Computed values

BaMg2Ag4Zn (space group R-3m, #166), neutral Ba interstitial (Ba_i), 32-atom supercell, referenced to the pure elements
functional: PET-OMAD-S (machine-learned potential)
formation enthalpy: 1.66 eV

Hf2PdNi3Al2 (space group P-4m2, #115), neutral Al-on-Hf antisite defect (Al_Hf), 32-atom supercell, referenced to the pure elements
functional: HSE06
remark: doubtful: it includes the strain energy of another functional's geometry
formation enthalpy: 0.22 eV

CsAgF3 (space group Cmmm, #65), neutral Cs-site vacancy (V_Cs), 30-atom supercell, referenced to the pure elements
functional: PBEsol
formation enthalpy: 4.91 eV

NaSrLaF6 (space group P3, #143), neutral F-site vacancy (V_F) (next to 8 F, 2 La, 1 Na and 1 Sr), 27-atom supercell, referenced to the pure elements
functional: PBEsol+D3(BJ)
remark: doubtful: it includes the strain energy of another functional's geometry
formation enthalpy: 6.88 eV

TaNbMoMn (space group F-43m, #216), neutral Mn-site vacancy (V_Mn), 32-atom supercell, referenced to the pure elements
functional: optPBE-vdW
formation enthalpy: 2.84 eV

ZrTa2Pt2Se10 (space group P3m1, #156), neutral Cu interstitial (Cu_i), 45-atom supercell, referenced to the pure elements
functional: rVV10
formation enthalpy: 0.38 eV

ordered In0.5Ga0.5S0.75Se0.25 (space group R3m, #160), neutral In-site vacancy (V_In) (site 2 of 2), 32-atom supercell, referenced to the pure elements
functional: LDA
remark: doubtful: it includes the strain energy of another functional's geometry
formation enthalpy: 2.85 eV

CaMg6Cu6 (space group C2/m, #12), neutral Mg-site vacancy (V_Mg) (site 3 of 3), 26-atom supercell, referenced to the pure elements
functional: PET-OMat-S (machine-learned potential)
formation enthalpy: 0.93 eV

TaPd6Zn (space group P4/mmm, #123), neutral Zn-site vacancy (V_Zn), 32-atom supercell, referenced to the pure elements
functional: PBEsol
formation enthalpy: 2.83 eV

MnFe2Co8Ni (space group Cmm2, #35), neutral Co-site vacancy (V_Co) (next to 8 Co, 2 Fe and 2 Mn), 36-atom supercell, referenced to the pure elements
functional: MACE-MPA-0 (machine-learned potential)
formation enthalpy: 1.75 eV

BaPdN (space group P42/mmc, #131), neutral N-site vacancy (V_N), 24-atom supercell, referenced to the pure elements
functional: mBEEF
remark: doubtful: it includes the strain energy of another functional's geometry
formation enthalpy: 1.66 eV

ordered In0.5Ga0.5As (space group R3, #146), neutral As-site vacancy (V_As) (site 1 of 4), 32-atom supercell, referenced to the pure elements
functional: MS1
remark: doubtful: it includes the strain energy of another functional's geometry
formation enthalpy: 2.61 eV